Compound	Symmetry	System	Functional	Result	measured
LuMnOTe2	C2/m	-	v2-sregTM	density of states within about 0.2 eV of the Fermi energy 0.237 states/eV per atom; spin polarisation near the Fermi level 66.12 %; maximum atom-resolved spin moment 4.058 μ_B	-
trigonal barium magnesium copper phosphide BaMgCu2P2	P-3m1	-	OFR2	density of states within about 0.2 eV of the Fermi energy 0.091 states/eV per atom	-
PdS	P63/mmc	+2% biaxial strain in the (0001) plane	DFT-r2SCAN	density of states within about 0.2 eV of the Fermi energy 0.523 states/eV per atom; E_strain 6.501 meV/atom; average in-plane stress (tensile positive) 3.234 GPa	-
rhombohedral hafnium gallium sulfide HfGaS2	R-3m	-	DFT-r2SCAN	density of states within about 0.2 eV of the Fermi energy 0.426 states/eV per atom; average vF 5.706 10⁵ m/s; GH 16.09 GPa; Hill-averaged Young's modulus 42.30 GPa; stiffness matrix element C11 103.3 GPa; stiffness matrix element C12 28.19 GPa	-
rock-salt neptunium nitride	-	-	DFT-r2SCAN	density of states within about 0.2 eV of the Fermi energy 0.760 states/eV per atom; average vF 2.662 10⁵ m/s; spin polarisation near the Fermi level 54.56 %; maximum atom-resolved spin moment 3.569 μ_B	ordered moment 1.4 μB (for Np)
tetragonal intermetallic Nb5Mo3	P4/mmm	uniaxially strained by -2.4% along [001]	DFT-r2SCAN	density of states within about 0.2 eV of the Fermi energy 0.800 states/eV per atom; E_strain 9.506 meV/atom; axial stress under uniaxial loading (tensile positive) -7.134 GPa	-
tetragonal intermetallic NbCo8	I4/mmm	in the MnCo8 lattice	DFT-PBEsol	density of states within about 0.2 eV of the Fermi energy 1.090 states/eV per atom; spin polarisation near the Fermi level -61.30 %; maximum atom-resolved spin moment 1.405 μ_B	-
Ru7RhNi2	P3m1	-	DFT (LDA)	density of states within about 0.2 eV of the Fermi energy 1.015 states/eV per atom	-